Computed values

crystal & space group & system & functional & remark & result \\
\hline
C$_{2}$H$_{2}$* ⟶ CHC* + H* on the Si-terminated ZrSi$_{2}$(021) surface (c < a < b) & - & - & optB88-vdW//rev-vdW-DF2 & the same calculation in rev-vdW-DF2 missed its lab check & transition-state energy relative to the adsorbed reactant 0.92 eV; transition-state energy relative to the gas-phase reactant -1.54 eV \\
splitting of adsorbed O$_{2}$ into 2 adsorbed oxygen atoms on the rhodium (211) surface carrying 2.8 CH$_{2}$CHCH$_{2}$ species per square nanometer & - & 1.07 nm² of surface per periodic cell & r2SCAN+rVV10//rev-vdW-DF2 & not checked against measurements; the layer rearranges into a higher form than its reference, and a lower one may exist; the slab's lower magnetic state isn't used & surface reaction energy ΔE, each adsorbate in its own cell -2.22 eV \\
vapor-phase conversion of TiHI$_{3}$ and BH$_{3}$ into TiH$_{2}$I$_{2}$ and BH$_{2}$I by exchange of ligands & - & - & PW6B95-D3(BJ)//ωB97X-D3(BJ) & not checked against measurements & reaction enthalpy ΔH$_{r}$ (298 K) 119.1 kJ/mol \\
zircon-type ZrSiO$_{4}$ & - & Ni substitutional on Si (Ni$_\text{Si}$) & DD-RSH-CAM & the carriers may be the host's own; a charge may not be stable; this method missed its lab check & highest stable charge state 2 e \\
bare (0001)-oriented Ru & - & band of the rock of CH3 bonded to C (mixed with the symmetric N-C stretch of CH bonded to two C and N; the 4th highest in wavenumber of 5 such; one mode per cell) at the reacting site after the step SiH3(NiPr2) → SiH3* + NiPr2*, cell covering 1.0 square nanometres & GGA-PBEsol & such values missed their lab check in r2SCAN+rVV10; the product may have lower forms & band position (harmonic approximation) 644 cm⁻¹ \\
Mn_3 cluster on β-Si$_{3}$N$_{4}$(10$\bar{1}$0) with 4.5 NH$_{2}$ and 4.5 NH groups per nm² & - & most stable three-dimensional or standing geometry & r2SCAN+rVV10 & may include a change of the surface itself & shortest Mn-Mn distance in the cluster 2.46 Å; min. distance to a surface nitrogen atom 2.19 Å; cluster charge by Bader (QTAIM) partitioning 0.26 e; μ$_{spin}$(cluster), Hirshfeld 3.1 Bohr magnetons; cluster adhesion energy referenced to the unrelaxed gas-phase cluster in its supported shape (positive means bound) 2.19 eV \\
a-Al$_{2}$O$_{3}$ (7.2 OH/nm²) & - & Si atom (bonded to 2 H and 2 N) of intact adsorbed SiH2(NEt2)2, surface coverage 0.45 nm⁻² & PBEsol ΔSCF on r2SCAN+rVV10 geometries & its lab check passed, but had no case like this; one small patch, and a learned potential made the glass; the surface is metastable, as it has a lower form & Si 2p3/2 core-level binding energy (CLBE, from the surface's pre-adsorption vacuum level, aligned to one measured peak) 106.32 eV \\
gaseous TaCl4(NiPr2)⁺ & - & doublet, cation of: tetrachloro(diisopropylamido)tantalum & ωB97X-D3(BJ) & the ion is at best metastable & largest angle subtended at Ta by Cl and N 128 degrees \\
splitting of the Si–O linkage of Si(OH)$_{3}$-OSi(NH$_{2}$)$_{3}$ (a molecular model of silicon oxynitride) by a molecule of HF in aqueous media & - & 3 additional explicit H₂O, etchant at 1 mol L⁻¹, associative reaction path & B3LYP-D4/C-PCM & this method missed its lab check & Gibbs free energy rise ΔG (25 °C, between the two barrier-defining points of ωB97M-V) 60.8 kJ/mol \\
clean (110)-oriented In$_{0.5}$Ga$_{0.5}$As surface & - & C atom (bonded to O and 2 C) of intact adsorbed hexafluoroacetylacetone (enol), surface coverage 0.69 nm⁻² & PBEsol ΔSCF on r2SCAN+rVV10 geometries & not checked against measurements; the alloy is an ordered stand-in; less sure, as electrons probably drifted into a level that the hole pulls down & C 1s binding energy shift relative to C bonded to O and 2 C in gas-phase Hhfac (heavy-atom neighbors at 1.23, 1.43 and 1.54 Å) -3.42 eV \\
transition state of the gas-phase ligand exchange TiCpCl3 + Al(CH3)3 → Ti(CH3)Cl3 + Al(CH3)2Cp & - & 2-step reaction in the singlet state, step 2 & ωB97X-D3(BJ) & - & d(Al–C) for the bond formed by the reaction 2.03 Å; Mayer bond order of the Al–C bond formed in the reaction 1.01 \\
quartz (silica) & P3$_{2}$21, #154 & S–N complex (S$_\text{O}$–N$_\text{O}$), charge 0, spin 1/2, about C1 symmetry, nucleus: Si with 3 O at 1.60 to 1.61 Å and 1 S at 2.09 Å, 4.33 Å from the atom with the most spin & HSE & the isotropic part lacks core polarization & ²⁹Si principal hyperfine coupling constant (smallest in magnitude) -2.99 MHz; ²⁹Si hyperfine parameter A$_{2}$ (principal values ordered by magnitude) -3.16 MHz; ²⁹Si principal hyperfine coupling constant of largest magnitude -6.89 MHz \\
interstitial La in amorphous MgAl$_{2}$O$_{4}$ & - & charge +3 e, most stable site in each amorphous cell, cell-averaged & r²SCAN & this method missed its lab check; a learned potential made the glass & distance between La and the closest atom 2.41 Å \\
yttrium monosilicide (YSi) & Cmcm, #63 & randomly located silicon vacancy defects (V_Si), starting from ferromagnetic order, with defects on 12% of silicon positions, or 6.2 out of 100 sites in the crystal & GGA-PBEsol & relaxed without spin & N(E$_{F}$) 0.69 states/(eV atom) \\
4H-silicon carbide & - & Mg–Mg complex (Mg$_\text{Si}$–Mg$_\text{Si}$), hk configuration on the Si sublattice, M = 2 μB (q = 0) and 3 μB (q = -1), metastable geometry in the -1 charge state & HSE & the spin is unsure; may be a broken-symmetry spin state & acceptor ionization energy (0/1-) 0.75 eV; transition level ε(0/1-) measured down from the CBM 2.39 eV \\
Si(110) surface with each topmost Si atom bonded to one F atom & - & etch step F2(g) → F (on the site's neighbour Si) + F (on the site's own Si), with the surface's Si-Si parted (the first reaction of F2 near the Si-Si back bond of (*Si)(*SiF)2SiF), computational cell spanning 1.25 nm² in the surface plane & RPBE//r2SCAN+rVV10 & r2SCAN+rVV10 missed its lab check on barriers; another bond may react more easily & activation barrier relative to the adsorbed reactants 0.19 eV; E(TS) − E(separated reactants) 0.31 eV; reverse barrier 5.87 eV; effective activation energy E$_{a}$,eff (greatest rise from any state to any later state) 0.31 eV \\
hydroxylated wurtzite ZnO(10$\bar{1}$0) with 3.0 on-top OH, 3.0 μ-OH and 3.0 H$_{2}$O per square nanometre & - & Cl atom (in Cl3Zr; bonded to Zr; accepting an H bond from O; one of 3 alike) of the adsorbed product of the step O-H* + ZrCl4 → O-ZrCl3* + HCl, surface coverage 0.75 nm⁻² & r2SCAN+rVV10 & the product may have lower forms & bond length d(Cl-Zr) 2.49 Å; H···A distance as acceptor A in O–H···A 2.32 Å; vertical offset Δz from the highest non-H atom of the pre-adsorption surface 1.0 Å \\
an extra Mo atom in amorphous TiSi2O6 & - & charge 0, mean over cells & r²SCAN & a learned potential made the glass; charge or spin leaves the guest in some cells; an electronic state is unsure & QTAIM charge of Mo at the transition state of migration 1.11 e; total magnetic moment at the transition state of migration 2 Bohr magnetons; nearest-neighbour distance of Mo at the migration saddle point 1.98 Å; strain energy of the glass at the transition state of migration 3.67 eV \\
SiHCl$_{3}$* → SiHCl$_{2}$* + Cl* on Co-precovered Co/Si-terminated CoSi(100) (20.5 Co/nm²) & - & 1.17 nm² of surface per periodic cell & harmonic transition-state theory on rev-vdW-DF2 & this method missed its lab check on clean surfaces' barriers; further bonds break past the saddle & log10 of the reactive sticking coefficient at 300 °C -0.3 \\
a-InGaZnO (In:Ga:Zn = 2:1:2) & - & Ga atom (bonded to 4 O at 1.82 to 1.88 Å) (the higher in coupling of 2 such), pristine, quenched model 5 & HSE06 on r2SCAN geometries & such values missed their lab check; a learned potential made the glass & NQCC C_Q for Ga-71 19.7 MHz \\
indium zinc oxide (amorphous, 2 In per 1 Zn) & - & Zn atom (bonded to 4 O; 2.84 Å from the defect) at an O vacancy holding two H (charge +2; as one H on metal and a hydroxyl; the missing O was bonded to 4 In; nearest metals In at 1.9 Å, In at 2.4 Å, In at 2.5 Å, In at 2.9 Å and Zn at 3.5 Å) & HSE06 on r2SCAN geometries & such values missed their lab check; a learned potential made the glass & ⁶⁷Zn quadrupole coupling C_Q (eQV_zz/h) 23.6 MHz \\
wurtzite aluminum nitride & - & Au substitutional on Al (Au$_\text{Al}$), charge +1, spin 3/2, about C3v symmetry, nucleus: Al with 4 N at 1.87 to 1.89 Å, 3.17 Å from the atom with the most spin, mean of 6 alike & r2SCAN on HSE06 geometries & - & spin density integrated over the atom's Voronoi cell 0.006 electrons \\
low-density a-InGaZnO$_{4}$ model with ρ = 5.53 g·cm⁻³ & - & In atom (with a share of the trapped electrons; neighbours O at 2.17, 2.22 and 2.22 Å; nearest metal Zn at 3.07 Å; 1.48 Å from the defect) at an O vacancy with one H 2.6 Å away (charge -1; as H on metal; the missing O was bonded to 2 In and 1 Zn; the metals nearest to the vacant site are In at 1.5 Å, In at 1.9 Å, Zn at 3.3 Å, Zn at 3.4 Å and Zn at 3.5 Å) & r²SCAN & not checked against measurements; a learned potential made the glass; the structure isn't a minimum in HSE06; metals trap two of the electrons, and in HSE06 such forms are almost never as stable as charge +1; without the cell's charged background, about 0.2 eV higher per unit of positive charge; with the core hole its sign may differ & initial-state In 1s binding energy relative to the average for indium in the defect-free film 0.61 eV; initial-state In 1s core-level binding energy shift relative to the same atom in the defect-free structure 0.75 eV \\
amorphous In-Ga-Zn oxide (In:Ga:Zn = 4:1:1) & - & O atom (neighbours Ga at 1.88 Å (which has 4 O), Ga at 1.98 Å (4 O), Zn at 2.10 Å (4 O), In at 2.18 Å (5 O); 2.41 Å from the defect) at an O vacancy holding one H (charge +1; as H on metal; the missing O was bonded to 2 In, 1 Ga and 1 Zn; nearest metals Ga at 1.6 Å, Zn at 2.1 Å, In at 2.4 Å, In at 2.5 Å and Ga at 3.2 Å) & HSE06 on r2SCAN geometries & such values missed their lab check; a learned potential made the glass & ¹⁷O QCC (C_Q) 2.00 MHz; η (EFG) 0.45 \\
AlH(CH3) adsorbed on Al/Ni-terminated NiAl(110) precovered with 2.4 dmap per nm² & - & 1.64 nm² cell, dmap: 1-dimethylamino-2-propoxide & optB88-vdW//rev-vdW-DF2 & the same calculation in rev-vdW-DF2 missed its lab check on clean surfaces; the layer has a lower arrangement that the search missed & formation energy with respect to solid Al and gas-phase CH$_{4}$ -1.23 eV \\
RuTi & Pm$\bar{3}$m, #221 & vacancy-mediated migration of Mg, at a Ru lattice site with a paired Ru vacancy, rich limits bounded by the pure elements or by spontaneously forming vacancies, no competing compounds included & RPBE on r2SCAN geometries & the same calculation in r2SCAN missed its lab check; an upper bound; diffusion in real samples may be far faster & activation energy of diffusion with equilibrium vacancies, Ru-rich 6.37 eV; activation energy of diffusion with equilibrium vacancies, Ti-rich 4.89 eV \\
clean rutile GeO$_{2}$(110) surface & - & reaction Ge* + NbF5(g) → [1 Nb in Ge's place, with 1 F adsorbed]* + GeF4(g) at a top Ge atom (originally bonded to 5 O), simulation cell with a 1.43 nm² cross-section parallel to the surface & rev-vdW-DF2//r2SCAN+rVV10 & not checked against measurements; sensitive to the slab's thickness & energy of reaction for the conversion -0.03 eV \\
hafnium oxide (HfO$_{2}$) & Pca2$_{1}$, #29 & Y–F complex (Y$_\text{Hf}$–F$_\text{O}$), charge -1, spin 1/2, on the O site with 3 Hf at a mean 2.10 Å, about C1 symmetry, nucleus: Hf with 7 O at 2.06 to 2.22 Å, 3.38 Å from the atom with the most spin & r2SCAN on HSE06 geometries & this charge is never the stable one; the electron may be partly the host's own & spin density integrated over the atom's Voronoi cell 0.021 electrons \\
gas-phase protolysis MoH2(EtCp)2 + HCl → MoH(EtCp)2Cl + H2 & - & - & PW6B95-D3(BJ)//ωB97X-D3(BJ) & the same calculation in ωB97M-V missed its lab check on transition metals' reaction enthalpies & reaction enthalpy ΔH$_{r}$ (298 K) -61.5 kJ/mol \\
Nb-doped 2H-MoS$_{2}$ (P63/mmc) with 3.12% of Mo sites substituted (5.8×10²⁰ cm⁻³) & - & neutral dopants periodically arranged in the layered bulk, cell fixed to the undoped r2SCAN+rVV10 one, spin-orbit interaction omitted & HSE06 on r2SCAN+rVV10 geometries & not checked against measurements & doped-to-undoped band velocity ratio at the Fermi surface, corrected for supercell band folding 1.02; spectral weight retained by the unfolded band at E$_{F}$ 84 %; site-projected band weight on Nb (Fermi surface) 4.9 %; replaced-atom character of the undoped band at the Fermi surface 2.1 % \\
clean Si0.5Ge0.5(001)-2×1 & - & band of the Si-H stretch of SiH bonded to two Ge and Si (one mode per cell) at the reacting site after the step BH3(g) → BH2* + H* (at the two atoms of one dimer (bare Si and bare Si)), 2.5 nm² cell & r2SCAN+rVV10 & not checked against measurements; the product may have lower forms & out-of-plane IR intensity per cell 7.7 km/mol \\
tetragonal (P42/nmc) ZrO2 with Ga on 6.25% of the cation sites and compensating vacancies on 1.56% of the O sites & - & clamped to the polar phase's (001) plane at -3% biaxial strain, in its own lowest orientation, one quasi-random Zr30Ga2O63 cell & HSE06 on r2SCAN+rVV10 geometries & the same calculation in r2SCAN+rVV10 missed its lab check & total energy relative to the ferroelectric orthorhombic (Pca2_1) film -36.4 meV per formula unit \\